| Formula | Symmetry | Theory | Cell volume per atom [Å3/atom] |
|---|---|---|---|
| Ca4Ir | Fd-3m | DFT-r2SCAN | 41.6 |